First-principles data

compound; symmetry; case; theory; mean atomic volume [Å^3/atom]
FeCoNiAl; P4mm, no. 99; -; SevenNet-l3i5 (machine-learned potential); 11.6
ordered Sr0.5Ca0.5TiO3; I-42m, no. 121; -4.5% biaxial strain parallel to (001); DFT (PBEsol); 10.8